Relaxed structures from a DFT study of P on In's site near the interface of pseudomorphic In0.5Ga0.5As on InP(001)

They can include metastable forms and reference structures, such as a clean host or a free molecule. Learned potentials proposed many of the starting structures, and made any amorphous part.

A periodic cell (As112Ga48In143P81, charge +2), relaxed in HSE06:
384
Lattice="11.8138 11.8138 0 -11.8138 11.8138 0 0 0 35.5036" pbc="T T T"
As -1.532 1.57 0.744
As 1.536 4.338 0.729
As -7.441 7.48 0.74
As -1.529 7.469 0.722
As 4.368 7.472 0.744
As 1.533 10.241 0.74
As 7.441 10.246 0.748
As -4.379 10.253 0.722
As -7.444 13.383 0.728
As -1.541 13.382 0.74
As 4.373 13.38 0.74
As -4.376 16.151 0.744
As 1.533 16.155 0.74
As 7.447 16.153 0.74
As -1.536 19.289 0.748
As 1.537 22.063 0.744
In 0.001 0.001 2.184
Ga -2.953 2.954 2.232
Ga 2.953 2.954 2.221
In -5.905 5.909 2.175
In 0.001 5.906 2.172
In 5.905 5.907 2.184
Ga -8.859 8.862 2.232
Ga -2.954 8.861 2.207
Ga 2.95 8.859 2.232
Ga 8.86 8.861 2.236
In -5.909 11.816 2.172
In -0.003 11.812 2.175
In 5.905 11.815 2.185
Ga -2.955 14.767 2.232
Ga 2.953 14.768 2.227
In 0.001 17.72 2.185
As -1.595 4.455 3.668
As 4.306 4.451 3.669
As -4.306 7.365 3.661
As 1.594 7.358 3.668
As -7.502 10.363 3.668
As -1.602 10.357 3.66
As 4.307 10.359 3.671
As 10.217 10.361 3.673
As -10.214 13.27 3.669
As -4.313 13.266 3.668
As 1.595 13.267 3.666
As 7.504 13.268 3.672
As -1.599 16.267 3.672
As 4.311 16.269 3.666
As -4.312 19.174 3.673
As 1.598 19.176 3.671
In 0 2.955 5.119
In -5.904 8.861 5.115
In -0.004 8.861 5.115
In 5.904 8.861 5.122
In -5.909 14.767 5.119
In 0 14.766 5.119
In 5.906 14.77 5.119
In 0.001 20.675 5.122
Ga -2.953 5.91 5.157
Ga 2.95 5.906 5.161
Ga -8.859 11.815 5.161
Ga -2.955 11.812 5.157
Ga 2.95 11.814 5.16
Ga 8.86 11.815 5.164
Ga -2.954 17.721 5.164
Ga 2.955 17.721 5.16
As -4.322 4.425 6.606
As 1.583 4.423 6.611
As -1.586 7.392 6.608
As 4.319 7.39 6.61
As -10.228 10.331 6.61
As -4.323 10.329 6.608
As 1.58 10.329 6.606
As 7.49 10.33 6.61
As -7.491 13.299 6.611
As -1.586 13.297 6.606
As 4.321 13.299 6.607
As 10.23 13.3 6.61
As -4.325 16.236 6.61
As 1.584 16.236 6.607
As -1.584 19.205 6.61
As 4.325 19.207 6.606
In 0.001 0.001 8.079
Ga -2.954 2.955 8.079
Ga 2.953 2.954 8.081
In -5.906 5.908 8.078
In -0.002 5.908 8.079
In 5.904 5.906 8.079
Ga -8.857 8.861 8.079
Ga -2.954 8.861 8.079
Ga 2.949 8.861 8.079
Ga 8.86 8.861 8.08
In -5.906 11.813 8.079
In -0.002 11.813 8.078
In 5.904 11.815 8.078
Ga -2.954 14.766 8.079
Ga 2.953 14.768 8.078
In 0.001 17.72 8.078
As -4.315 7.384 9.549
As -1.593 10.337 9.549
As 4.312 10.338 9.548
As 10.222 10.338 9.548
As 1.59 13.291 9.547
As 7.496 13.291 9.548
As -1.591 16.244 9.548
As 4.315 16.245 9.547
As -4.317 19.197 9.548
As 1.593 19.197 9.548
As -1.593 4.432 9.551
As 4.314 4.43 9.551
As 1.587 7.385 9.552
As -7.496 10.337 9.552
As -10.222 13.291 9.551
As -4.315 13.289 9.551
In 0 2.956 11.017
Ga -2.955 5.909 11.02
Ga 2.95 5.907 11.018
In -5.904 8.861 11.021
In -0.005 8.861 11.021
In 5.905 8.861 11.014
Ga -8.859 11.814 11.018
Ga -2.953 11.812 11.02
Ga 2.951 11.815 11.016
Ga 8.859 11.814 11.015
In -5.908 14.766 11.017
In 0.001 14.767 11.017
In 5.905 14.768 11.017
Ga -2.954 17.721 11.015
Ga 2.955 17.72 11.017
In 0.001 20.674 11.014
As -4.326 4.439 12.49
As 1.582 4.439 12.493
As -1.589 7.38 12.497
As 4.321 7.378 12.488
As -10.229 10.344 12.488
As -4.319 10.342 12.497
As 1.581 10.347 12.49
As 7.489 10.345 12.487
As -7.491 13.282 12.493
As -1.582 13.282 12.49
As 4.32 13.286 12.49
As 10.228 13.284 12.488
As 1.586 16.25 12.49
As -4.322 16.251 12.487
As -1.583 19.19 12.487
As 4.325 19.188 12.49
Ga -2.956 2.955 13.932
Ga 2.953 2.954 13.938
Ga -8.859 8.859 13.932
Ga 2.951 8.862 13.932
Ga 8.86 8.861 13.93
Ga -2.952 14.767 13.932
Ga 2.953 14.768 13.942
In 0.001 0.002 13.972
In -0.003 5.91 13.979
In 5.905 5.906 13.972
Ga -2.954 8.861 13.955
In -5.905 11.812 13.979
In 0.001 11.815 13.983
In 5.905 11.815 13.973
In 0.001 17.72 13.973
In 5.905 17.72 13.983
As -1.602 4.408 15.428
As 4.311 4.41 15.43
As -4.317 7.401 15.446
As 1.596 7.411 15.428
As -7.504 10.31 15.428
As -1.591 10.32 15.446
As 4.307 10.317 15.425
As 10.216 10.315 15.422
As -10.219 13.312 15.43
As -4.305 13.314 15.428
As 1.599 13.314 15.44
As 7.501 13.316 15.425
As -1.595 16.219 15.425
As 4.308 16.221 15.44
As -4.31 19.22 15.422
As 1.599 19.218 15.426
In -0.004 2.956 16.913
Ga -2.956 5.897 16.88
Ga 2.95 5.91 16.863
In -5.92 8.856 16.932
In 0.012 8.865 16.932
In 5.904 8.86 16.905
Ga -8.858 11.812 16.863
Ga -2.952 11.825 16.88
Ga 2.957 11.812 16.876
Ga 8.861 11.817 16.856
In -5.904 14.766 16.913
In -0.001 14.771 16.923
In 5.908 14.764 16.923
Ga -2.955 17.719 16.855
Ga 2.948 17.723 16.876
In 0.002 20.675 16.905
As 7.436 10.434 18.344
As -1.53 19.101 18.344
As -4.374 4.503 18.38
As 1.532 4.524 18.351
As -1.535 7.293 18.355
As 4.37 7.301 18.353
As -10.278 10.421 18.353
As -4.372 10.428 18.355
As 1.554 10.429 18.383
As -7.44 13.198 18.351
As -1.534 13.218 18.38
As 4.376 13.196 18.371
As 10.27 13.201 18.354
As -4.364 16.335 18.354
As 1.53 16.339 18.371
As 4.352 19.106 18.383
In 0.012 0.013 19.933
In 2.953 2.954 19.893
In -0.001 5.909 19.948
In 5.894 5.895 19.933
In -2.954 8.861 19.904
In 2.98 8.861 19.938
In 8.86 8.861 19.869
In -5.906 11.813 19.948
In 8.859 14.743 19.936
In -2.953 14.792 19.936
In 2.953 14.768 19.914
In 2.927 20.674 19.937
In 0.004 11.819 19.964
In 5.915 11.807 19.962
In -0.009 17.728 19.962
In 5.903 17.716 19.964
P 1.472 1.5 21.405
P -1.472 4.41 21.411
P -4.436 7.406 21.407
P 1.47 7.406 21.412
P 7.379 7.409 21.384
P -7.378 10.315 21.412
P -1.471 10.316 21.407
P -4.435 13.311 21.411
P 1.475 13.318 21.427
P -7.38 16.221 21.405
P 4.431 16.217 21.427
P -1.473 22.126 21.384
P 4.486 10.314 21.467
P 7.383 13.261 21.467
P -1.477 16.274 21.467
P 1.42 19.221 21.467
In 2.94 5.895 22.848
In -8.847 11.827 22.848
In 0.012 2.967 22.886
In -2.953 5.915 22.858
In 5.934 8.797 22.926
In -5.9 8.862 22.896
In -0.007 8.86 22.896
In -2.955 11.807 22.859
In 2.956 11.813 22.875
In 8.928 11.788 22.886
In -5.919 14.754 22.886
In -0.004 14.771 22.913
In 5.91 14.764 22.912
In -3.021 17.748 22.886
In 2.95 17.723 22.875
In -0.027 20.739 22.925
P -1.484 1.491 24.358
P -4.426 4.446 24.352
P 1.48 4.439 24.361
P -1.484 7.379 24.354
P 4.403 7.378 24.358
P -10.31 10.343 24.358
P -4.423 10.343 24.355
P 1.474 10.346 24.352
P -7.388 13.282 24.361
P -1.481 13.276 24.352
P 4.456 13.253 24.37
P -4.424 16.23 24.358
P 1.45 16.283 24.371
P 4.432 19.189 24.352
P 7.561 10.17 24.529
P -1.654 19.365 24.529
In -2.953 2.985 25.826
In 2.953 2.954 25.82
In -5.9 5.914 25.831
In -0.007 5.914 25.824
In 5.921 5.922 25.763
In -8.829 8.861 25.826
In -2.954 8.861 25.827
In 2.922 8.86 25.826
P 8.86 8.861 25.826
In -5.901 11.808 25.824
In -0.007 11.807 25.831
In 11.799 11.799 25.763
In -2.954 14.736 25.826
In 2.953 14.768 25.833
In 5.922 11.796 25.891
In -0.016 17.739 25.891
P 7.555 7.556 27.123
P 10.166 10.165 27.123
P 1.444 1.446 27.284
P -1.475 4.438 27.302
P 4.462 4.461 27.284
P -4.429 7.386 27.301
P 1.468 7.383 27.302
P -7.375 10.339 27.302
P -1.478 10.335 27.301
P 4.409 10.335 27.295
P -4.433 13.284 27.302
P 1.474 13.29 27.292
P 7.384 13.312 27.294
P -1.477 16.223 27.294
P 4.433 16.246 27.292
P 1.497 19.2 27.295
In 5.933 8.925 28.746
In 8.795 11.788 28.747
In -2.889 17.747 28.747
In -0.027 20.61 28.746
In -0.003 2.951 28.761
In -2.955 5.914 28.778
In 2.956 5.91 28.761
In -5.9 8.86 28.777
In -0.007 8.862 28.777
In -8.864 11.811 28.761
In -2.953 11.807 28.778
In 2.94 11.827 28.787
In -5.904 14.771 28.761
In 0.013 14.755 28.786
In 5.894 14.78 28.786
In 2.966 17.708 28.787
P -4.425 4.423 30.24
P 1.487 4.418 30.225
P -7.389 7.392 30.24
P -1.482 7.391 30.246
P 4.474 7.395 30.186
P -4.425 10.331 30.246
P 1.481 10.33 30.24
P 10.327 13.248 30.186
P -7.395 13.304 30.225
P -1.483 13.298 30.24
P 4.423 13.299 30.246
P 1.483 16.236 30.246
P -4.421 16.287 30.186
P 1.431 22.14 30.185
P 7.392 10.327 30.264
P -1.486 19.208 30.264
In 2.953 2.954 31.731
In -5.907 5.907 31.706
In 0.005 5.902 31.691
In 5.915 5.916 31.692
In -2.954 8.861 31.741
In 2.978 8.861 31.709
In -5.912 11.82 31.691
In -0.001 11.814 31.706
In 5.895 11.825 31.72
In 11.805 11.805 31.692
In 8.859 14.742 31.709
In -2.953 14.793 31.709
In 0.011 17.71 31.72
In 2.928 20.674 31.709
In 8.86 8.861 31.773
In 2.953 14.768 31.751
P -1.47 4.431 33.162
P 4.441 4.457 33.172
P -4.437 7.362 33.188
P 1.491 7.361 33.162
P -7.399 10.36 33.161
P -1.471 10.359 33.188
P 4.437 10.351 33.189
P 10.345 10.362 33.198
P -10.349 13.264 33.172
P -4.438 13.29 33.162
P 1.469 13.269 33.193
P 7.385 13.268 33.189
P -1.479 16.267 33.189
P 4.437 16.267 33.193
P -4.44 19.173 33.198
P 1.469 19.184 33.189
In -0.002 2.949 34.637
In -5.92 8.865 34.63
In 0.012 8.857 34.63
In -5.906 14.773 34.637
In -0.004 14.767 34.649
In 5.91 14.769 34.648
In -2.95 5.895 34.677
In 2.958 5.909 34.684
In 5.904 8.861 34.657
In -8.866 11.812 34.684
In -2.958 11.827 34.676
In 2.951 11.811 34.696
In 8.86 11.816 34.705
In -2.954 17.719 34.705
In 2.955 17.725 34.696
In 0.001 20.674 34.657

A periodic cell (As112Ga48In143P81, charge +1, net moment 1 μB), relaxed in HSE06:
384
Lattice="11.8138 11.8138 0 -11.8138 11.8138 0 0 0 35.5036" pbc="T T T"
As -1.537 1.577 0.745
As 1.532 4.343 0.733
As -7.449 7.488 0.74
As -1.539 7.479 0.732
As 4.364 7.477 0.745
As 1.525 10.248 0.744
As -4.385 10.259 0.724
As 7.436 10.252 0.748
As -7.448 13.388 0.731
As -1.547 13.389 0.74
As 4.365 13.389 0.744
As -4.381 16.156 0.744
As 1.525 16.162 0.74
As 7.439 16.163 0.744
As -1.541 19.295 0.748
As 1.531 22.069 0.743
In -0.004 0.006 2.182
Ga -2.958 2.961 2.23
Ga 2.949 2.958 2.223
In -5.913 5.918 2.176
In -0.004 5.911 2.172
In 5.901 5.911 2.182
Ga -8.866 8.868 2.23
Ga -2.963 8.87 2.212
Ga 2.946 8.864 2.23
Ga 8.855 8.866 2.234
In -5.914 11.821 2.174
In -0.01 11.82 2.176
In 5.9 11.821 2.183
Ga -2.961 14.772 2.23
Ga 2.945 14.775 2.227
In -0.006 17.726 2.184
As -1.598 4.459 3.669
As 4.304 4.454 3.67
As -4.312 7.37 3.664
As 1.591 7.362 3.669
As -7.507 10.367 3.67
As -1.606 10.363 3.664
As 4.305 10.363 3.671
As 10.214 10.364 3.674
As -10.218 13.273 3.67
As -4.316 13.27 3.67
As 1.591 13.271 3.668
As 7.501 13.273 3.672
As -1.602 16.27 3.672
As 4.306 16.274 3.667
As -4.314 19.177 3.674
As 1.594 19.18 3.672
In -0.002 2.958 5.118
In -5.909 8.866 5.117
In -0.007 8.864 5.114
In 5.903 8.864 5.121
In -5.911 14.77 5.12
In -0.004 14.769 5.12
In 5.903 14.773 5.118
In -0.002 20.678 5.122
Ga -2.956 5.914 5.156
Ga 2.949 5.908 5.16
Ga -8.862 11.818 5.162
Ga -2.959 11.815 5.159
Ga 2.948 11.817 5.159
Ga 8.857 11.818 5.162
Ga -2.957 17.722 5.164
Ga 2.951 17.724 5.161
As -4.324 4.427 6.606
As 1.583 4.424 6.61
As -1.587 7.394 6.608
As 4.32 7.391 6.609
As -10.229 10.331 6.611
As -4.324 10.331 6.61
As 1.58 10.33 6.606
As 7.49 10.331 6.609
As -7.492 13.299 6.612
As -1.587 13.297 6.608
As 4.32 13.3 6.606
As 10.229 13.301 6.609
As -4.325 16.235 6.611
As 1.583 16.237 6.609
As -1.585 19.205 6.611
As 4.323 19.208 6.608
In 0 0.002 8.079
Ga -2.954 2.956 8.077
Ga 2.952 2.954 8.081
In -5.907 5.909 8.079
In -0.002 5.909 8.078
In 5.905 5.907 8.079
Ga -8.859 8.861 8.081
Ga -2.955 8.861 8.08
Ga 2.951 8.861 8.077
Ga 8.86 8.861 8.079
In -5.907 11.814 8.082
In -0.002 11.813 8.079
In 5.905 11.816 8.077
Ga -2.954 14.765 8.081
Ga 2.953 14.768 8.079
In 0 17.72 8.08
As -1.591 4.43 9.548
As 4.316 4.429 9.55
As 1.592 7.383 9.548
As 4.315 10.336 9.546
As 10.224 10.336 9.547
As 1.592 13.288 9.548
As 7.499 13.29 9.546
As -1.589 16.24 9.549
As 4.317 16.243 9.548
As -4.314 19.195 9.548
As 1.594 19.195 9.55
As -4.314 7.383 9.55
As -7.495 10.335 9.552
As -1.591 10.335 9.55
As -10.221 13.29 9.55
As -4.313 13.287 9.553
In 0.001 2.954 11.017
Ga -2.951 5.905 11.018
Ga 2.954 5.905 11.017
In -5.903 8.859 11.023
In 0.001 8.858 11.019
In 5.907 8.859 11.014
Ga -8.858 11.812 11.018
Ga -2.951 11.809 11.023
Ga 2.955 11.811 11.016
Ga 8.862 11.813 11.014
In -5.906 14.765 11.018
In 0.003 14.764 11.019
In 5.909 14.766 11.016
Ga -2.952 17.717 11.016
Ga 2.957 17.717 11.019
In 0.002 20.673 11.016
As -4.319 4.434 12.488
As 1.587 4.435 12.49
As -1.58 7.371 12.491
As 4.326 7.373 12.486
As -10.226 10.34 12.488
As -4.316 10.338 12.498
As 1.588 10.341 12.488
As 7.495 10.341 12.485
As -7.488 13.28 12.491
As -1.578 13.277 12.492
As 4.327 13.278 12.486
As 10.232 13.28 12.486
As -4.319 16.247 12.488
As 1.59 16.245 12.491
As -1.58 19.185 12.486
As 4.328 19.184 12.491
Ga -2.949 2.949 13.935
Ga -8.856 8.856 13.936
Ga -2.945 8.851 13.947
Ga 2.958 8.856 13.935
Ga -8.858 14.764 13.938
Ga -2.949 14.762 13.936
Ga 2.961 14.759 13.939
Ga -2.949 20.669 13.932
In -5.901 5.901 13.981
In 0.004 5.903 13.981
In -11.81 11.811 13.974
In -5.904 11.81 13.98
In 0.006 11.807 13.982
In 5.912 11.809 13.974
In -5.904 17.716 13.975
In 0.005 17.716 13.976
As -1.593 4.4 15.428
As 4.314 4.404 15.428
As -4.302 7.393 15.437
As 1.604 7.403 15.428
As -7.501 10.308 15.428
As -1.584 10.305 15.436
As 4.317 10.307 15.425
As 10.223 10.307 15.422
As -10.215 13.309 15.428
As -4.304 13.309 15.428
As 1.609 13.301 15.432
As 7.51 13.306 15.425
As -1.59 16.214 15.425
As 4.32 16.209 15.43
As -4.303 19.214 15.423
As 1.604 19.212 15.426
In 0.003 2.948 16.921
Ga -2.947 5.889 16.881
Ga 2.958 5.904 16.87
In -5.902 8.854 16.918
In 0.019 8.855 16.932
In 5.914 8.852 16.912
Ga -8.858 11.809 16.868
Ga -2.947 11.806 16.868
Ga 2.967 11.801 16.876
Ga 8.867 11.806 16.863
In -5.902 14.764 16.917
In 0.007 14.758 16.914
In 5.918 14.756 16.924
Ga -2.947 17.714 16.864
Ga 2.963 17.712 16.866
In 0.006 20.668 16.913
As 7.45 10.419 18.35
As 1.549 16.32 18.35
As -4.357 4.491 18.376
As 1.538 4.519 18.355
As -1.53 7.288 18.357
As 4.383 7.288 18.358
As -10.275 10.42 18.355
As -4.371 10.427 18.355
As 1.567 10.413 18.378
As -7.439 13.196 18.353
As -1.524 13.188 18.352
As 4.391 13.181 18.366
As 10.282 13.188 18.357
As -4.363 16.33 18.355
As -1.524 19.095 18.35
As 4.381 19.095 18.354
In -8.851 8.853 19.904
In -2.952 8.858 19.907
In 2.995 8.852 19.944
In 8.868 14.727 19.943
In -8.858 14.763 19.906
In -2.947 14.754 19.902
In 2.966 14.754 19.907
In 0.014 17.706 19.945
In -2.945 20.665 19.897
In -5.897 5.895 19.954
In 0.004 5.903 19.956
In -11.808 11.806 19.956
In -5.906 11.812 19.957
In 0.012 11.803 19.954
In 5.928 11.794 19.968
In -5.9 17.714 19.956
P 1.471 1.495 21.41
P -1.469 4.405 21.415
P -4.435 7.403 21.406
P 1.476 7.403 21.415
P -7.38 10.315 21.411
P -1.469 10.314 21.406
P -4.435 13.312 21.41
P 1.492 13.292 21.41
P -7.376 16.221 21.41
P -1.45 16.203 21.398
P 4.455 16.202 21.409
P -4.411 19.205 21.412
P 1.486 19.198 21.401
P -1.458 22.104 21.413
P 4.503 10.295 21.469
P 7.4 13.244 21.47
In 0.009 2.958 22.898
In -2.953 5.91 22.861
In 2.949 5.897 22.86
In -5.905 8.859 22.897
In -0.003 8.86 22.899
In -8.861 11.814 22.864
In -2.953 11.811 22.859
In 2.97 11.798 22.871
In 8.916 11.755 22.922
In 0.015 14.749 22.892
In -5.909 14.766 22.901
In 5.922 14.751 22.908
In -2.923 17.703 22.85
In 2.971 17.705 22.855
In 0.012 20.641 22.893
In 5.968 8.806 22.958
P -1.481 13.283 24.349
P 1.502 16.231 24.342
P -4.408 16.254 24.346
P 4.424 19.189 24.349
P 1.476 22.141 24.348
P -4.429 4.444 24.354
P 1.48 4.44 24.364
P -1.486 7.38 24.354
P 4.408 7.384 24.366
P -4.425 10.344 24.352
P 1.476 10.348 24.354
P -7.39 13.283 24.358
P 4.452 13.257 24.363
P 10.324 13.301 24.367
P -1.489 19.19 24.361
P 7.497 10.234 24.58
In -2.962 2.979 25.835
In 2.954 2.954 25.826
In -5.91 5.914 25.828
In -0.008 5.915 25.827
In 5.949 5.952 25.78
In -8.854 8.859 25.823
In -2.957 8.864 25.826
In 2.929 8.868 25.834
In -5.905 11.811 25.824
In -0.007 11.816 25.828
In 11.769 11.774 25.782
In -2.953 14.759 25.823
In 2.966 14.754 25.829
In 0.014 17.706 25.797
P 8.807 8.919 25.884
In 5.897 11.822 25.899
P 7.482 7.609 27.191
P 10.114 10.242 27.195
P 1.435 1.446 27.279
P -1.48 4.441 27.304
P 4.464 4.472 27.278
P -4.436 7.389 27.299
P 1.465 7.388 27.304
P -7.385 10.339 27.295
P -1.481 10.341 27.299
P 4.389 10.356 27.315
P -4.434 13.293 27.295
P 1.462 13.303 27.297
P 7.363 13.333 27.315
P -1.474 16.255 27.277
P 4.418 16.258 27.297
P 1.463 19.196 27.276
In -2.912 17.783 28.717
In -0.063 20.635 28.716
In -0.007 2.953 28.761
In -2.962 5.918 28.777
In 2.956 5.915 28.761
In -5.911 8.865 28.771
In -0.011 8.868 28.776
In 5.893 8.935 28.782
In -8.873 11.814 28.756
In -2.959 11.817 28.772
In 2.919 11.841 28.795
In 8.786 11.832 28.787
In -5.907 14.78 28.755
In -0.01 14.78 28.773
In 5.879 14.801 28.794
In 2.939 17.731 28.773
P 1.482 4.425 30.226
P -7.403 7.401 30.237
P -1.489 7.398 30.247
P 4.439 7.403 30.218
P -4.432 10.337 30.241
P -7.4 13.309 30.22
P -1.491 13.31 30.237
P 10.32 13.287 30.22
P 1.47 16.249 30.244
P -4.423 16.301 30.178
P 1.418 22.143 30.178
P -4.434 4.439 30.251
P 1.466 10.338 30.251
P 7.369 10.351 30.283
P 4.409 13.314 30.254
P -1.499 19.222 30.258
In 2.949 2.959 31.726
In -5.922 5.923 31.705
In -0.002 5.909 31.69
In 5.909 5.921 31.688
In -2.962 8.869 31.737
In 2.955 8.87 31.727
In -5.919 11.826 31.686
In -0.015 11.828 31.705
In 5.879 11.841 31.73
In 11.799 11.813 31.689
In -2.964 14.807 31.7
In 2.937 14.783 31.748
In 8.85 14.768 31.728
In -0.005 17.726 31.707
In 2.913 20.685 31.7
In 8.847 8.874 31.764
P -1.475 4.451 33.178
P 4.435 4.461 33.173
P -4.446 7.373 33.19
P 1.472 7.367 33.177
P 7.366 7.369 33.198
P -7.407 10.367 33.16
P -1.481 10.367 33.19
P 4.421 10.363 33.2
P 10.337 10.371 33.199
P -10.353 13.271 33.173
P -4.444 13.298 33.16
P 1.458 13.279 33.195
P 7.373 13.284 33.2
P -1.487 16.277 33.187
P 4.426 16.278 33.195
P 1.459 19.192 33.187
In -0.006 2.956 34.637
In -5.929 8.875 34.628
In -0.003 8.866 34.636
In -5.913 14.777 34.636
In -0.015 14.778 34.645
In -2.959 5.911 34.682
In 2.952 5.913 34.683
In 5.896 8.869 34.655
In -8.871 11.82 34.682
In -2.968 11.836 34.675
In 2.938 11.823 34.699
In 8.852 11.825 34.702
In 5.898 14.783 34.652
In -2.962 17.728 34.7
In 2.943 17.736 34.692
In -0.008 20.683 34.653
